crystal, space group, system, theory, nearest-neighbor Sn–O distance [Å], k_stretch(Sn–O) for the nearest O [eV/Å²], Sn–O distance to the 2nd nearest O atom [Å], k_stretch(Sn–O) for the 2nd closest O atom to Sn [eV/Å²], Sn–O distance (3rd to 4th nearest O atoms) [Å], Sn–O stretching force constant for the 3rd to 4th nearest O atoms [eV/Å²]
monoclinic HfO2, "P2_1/c, monoclinic", "Sn_Hf center, charge-neutral", DFT-PBEsol, 2.04, 8.4, 2.05, 7.5, 2.12, 4.8